r2SCAN0+SOC run on In2AlPSb2 in P1 finished: V/N = 29.2 Å^3/atom
PET-MAD-S 1.6 (machine-learned potential) run on CsKPdH2 in I4mm finished: V/N = 23.8 Å^3/atom
r2SCAN meta-GGA run on Sn₃Si₂C₃ in Fmm2 finished: V/N = 17.6 Å^3/atom
DFT-LDA run on MgTl₂ZnF₆ in Fm-3m finished: V/N = 13.3 Å^3/atom
MACE-MPA-0 (machine-learned potential) run on Sr₄PbTe₅ in I4/m finished: V/N = 37.4 Å^3/atom
r2SCAN+D4 run on Al₂Te₃Se₂ in Cm finished: V/N = 29.3 Å^3/atom
DFT-LDA run on Sc₂SiGeS₆ in R3 finished: V/N = 19.9 Å^3/atom
HSE06 hybrid DFT run on SrCo₂In₂ in I4/mmm finished: V/N = 21.3 Å^3/atom